first transition state in the aqueous cleavage of the Si-N bond of Si(OPO(OH)2)(OH)2-NHSiH3 (a cluster model of nitride in phosphoric acid) by H3PO4, 3 further explicit waters, etchant at 1 mol/L, associative path; at this point: Si-O forms and 2 H transfers / ωB97M-V/SMD//B3LYP-D4 / Si-N Wiberg bond order (bond to the leaving group) 0.54 / intrinsic atomic orbital charge on the central Si 1.89 e / intrinsic atomic orbital charge on the leaving N -0.95 e / Si-O Wiberg bond order (forming bond) 0.17
the fourth transition state in the aqueous cleavage of the Si-N bond of Si(NH2)3-N(CH3)2 (a cluster model of SiCN) by water (helped by H3PO4), 3 further explicit waters, etchant at 1 mol/L, associative path; at this point: Si-O breaks / ωB97M-V/SMD//B3LYP-D4 / Si-N Wiberg bond order (bond to the leaving group) 0.48 / intrinsic atomic orbital charge on the central Si 1.72 e / intrinsic atomic orbital charge on the leaving N -0.47 e
third intermediate in the aqueous cleavage of the Si-N bond of Si(OH)2-NH in the ring Si(OH)2NH(SiH2NH)3 (a cluster model of silicon nitride) by F⁻, 3 further explicit waters, etchant at 1 mol/L, associative path; at this point: adduct / ωB97M-V/SMD//B3LYP-D4 / Si-N Wiberg bond order (bond to the leaving group) 0.39 / intrinsic atomic orbital charge on the central Si 1.84 e / intrinsic atomic orbital charge on the leaving N -0.94 e / Si-F Wiberg bond order (new bond) 0.48
first intermediate in the aqueous cleavage of the Si-N bond of Si(NHSiH3)F2-NHSiH3 (a cluster model of silicon nitride) by F⁻, 3 further explicit waters, etchant at 1 mol/L, associative path; at this point: adduct / ωB97M-V/SMD//B3LYP-D4 / Si-N Wiberg bond order (bond to the leaving group) 0.69 / intrinsic atomic orbital charge on the central Si 1.86 e / intrinsic atomic orbital charge on the leaving N -1.17 e / Si-O Wiberg bond order (new bond) 0.66
fourth transition state in the aqueous cleavage of the Si-N bond of Si(OH)3-NH2 (a cluster model of silicon nitride) by F⁻, 2 further explicit waters, etchant at 1 mol/L, associative path; at this point: Si-N breaks / ωB97M-V/SMD//B3LYP-D4 / Si-N Wiberg bond order (bond to the leaving group) 0.21 / intrinsic atomic orbital charge on the central Si 1.88 e / intrinsic atomic orbital charge on the leaving N -0.81 e
second transition state in the aqueous cleavage of the Si-N bond of Si(NH2)3-NHSiF3 (a cluster model of silicon nitride) by water, 3 further explicit waters, in pure water, associative path; at this point: 2 H transfers / ωB97M-V/SMD//B3LYP-D4 / Si-N Wiberg bond order (bond to the leaving group) 0.64 / intrinsic atomic orbital charge on the central Si 1.72 e / intrinsic atomic orbital charge on the leaving N -1.25 e
third intermediate in the aqueous cleavage of the Si-N bond of Si(NH2)3-N(SiH3)2 (a cluster model of silicon nitride) by HF with acetic acid, 3 further explicit waters, etchant at 1 mol/L, its parts already together, associative path; at this point: adduct / ωB97M-V/SMD//B3LYP-D4 / Si-N Wiberg bond order (bond to the leaving group) 0.62 / intrinsic atomic orbital charge on the central Si 1.74 e / intrinsic atomic orbital charge on the leaving N -1.32 e
third transition state in the aqueous cleavage of the Si-N bond of Si(NH2)2F-NHSiH3 (a cluster model of silicon nitride) by two HF, 3 further explicit waters, etchant at 1 mol/L, its parts already together, associative path; at this point: Si-F forms / ωB97M-V/SMD//B3LYP-D4 / Si-N Wiberg bond order (bond to the leaving group) 0.79 / intrinsic atomic orbital charge on the central Si 1.90 e / intrinsic atomic orbital charge on the leaving N -1.20 e / Si-F Wiberg bond order (forming bond) 0.08
second intermediate in the aqueous cleavage of the Si-N bond of Si(NHSiH3)3-NH2 (a cluster model of silicon nitride) by HF with HCl, 3 further explicit waters, etchant at 1 mol/L, its parts already together, associative path; at this point: adduct / ωB97M-V/SMD//B3LYP-D4 / Si-N Wiberg bond order (bond to the leaving group) 0.47 / intrinsic atomic orbital charge on the central Si 1.76 e / intrinsic atomic orbital charge on the leaving N -0.77 e / Si-F Wiberg bond order (new bond) 0.45
eighth transition state in the aqueous cleavage of the Si-N bond of Si(NH2)2F-NHSiH3 (a cluster model of silicon nitride) by water (helped by H2PO4⁻), 3 further explicit waters, etchant at 1 mol/L, associative path; at this point: Si-N breaks / ωB97M-V/SMD//B3LYP-D4 / Si-N Wiberg bond order (bond to the leaving group) 0.11 / intrinsic atomic orbital charge on the central Si 1.86 e / intrinsic atomic orbital charge on the leaving N -1.01 e
the second transition state in the aqueous cleavage of the Si-N bond of SiF3-NH2 (a cluster model of silicon nitride) by acid hydrolysis with H3O⁺, 3 further explicit waters, etchant at 1 mol/L, associative path; at this point: H transfer / ωB97M-V/SMD//B3LYP-D4 / Si-N Wiberg bond order (bond to the leaving group) 0.67 / intrinsic atomic orbital charge on the central Si 2.04 e / intrinsic atomic orbital charge on the leaving N -0.93 e
second intermediate formed during Si–N scission of Si(NH2)2(OH)-NH2 (Si3N4 cluster model) by aqueous HF, 3 further explicit waters, etchant at 1 mol/L, associative path; at this point: adduct / ωB97M-V/SMD//B3LYP-D4 / Si-N Wiberg bond order (bond to the leaving group) 0.42 / intrinsic atomic orbital charge on the central Si 1.82 e / intrinsic atomic orbital charge on the leaving N -0.78 e / Si-F Wiberg bond order (new bond) 0.49
fifth intermediate in the aqueous cleavage of the Si-N bond of Si(NH2)2(OH)-NHSiH3 (a cluster model of silicon nitride) by acetic acid, 3 further explicit waters, etchant at 1 mol/L, associative path; at this point: adduct / ωB97M-V/SMD//B3LYP-D4 / Si-N Wiberg bond order (bond to the leaving group) 0.48 / intrinsic atomic orbital charge on the central Si 1.75 e / intrinsic atomic orbital charge on the leaving N -0.96 e
first transition state in the aqueous cleavage of the Si-N bond of SiCl(OH)2-NHSiH3 (a cluster model of nitride with leftover Cl) by H3PO4, 3 further explicit waters, etchant at 1 mol/L, associative path; at this point: Si-O forms / ωB97M-V/SMD//B3LYP-D4 / Si-N Wiberg bond order (bond to the leaving group) 0.81 / intrinsic atomic orbital charge on the central Si 1.71 e / intrinsic atomic orbital charge on the leaving N -1.19 e / Si-O Wiberg bond order (forming bond) 0.17
fifth transition state in the aqueous cleavage of the Si-N bond of Si(NH2)2F-NHSiH3 (a cluster model of silicon nitride) by HF, 4 further explicit waters, etchant at 1 mol/L, associative path; at this point: H transfer / ωB97M-V/SMD//B3LYP-D4 (remark: a structure keeps a stray imaginary mode; the vibrations don't confirm a saddle) / Si-N Wiberg bond order (bond to the leaving group) 0.42 / intrinsic atomic orbital charge on the central Si 1.84 e / intrinsic atomic orbital charge on the leaving N -0.94 e
the fifth transition state in the aqueous cleavage of the Si-N bond of Si(NH2)3-N(SiH3)2 (a cluster model of silicon nitride) by HF with H3O⁺, 3 further explicit waters, etchant at 1 mol/L, its parts already together, associative path; at this point: 2 H transfers / ωB97M-V/SMD//B3LYP-D4 / Si-N Wiberg bond order (bond to the leaving group) 0.46 / intrinsic atomic orbital charge on the central Si 1.76 e / intrinsic atomic orbital charge on the leaving N -1.09 e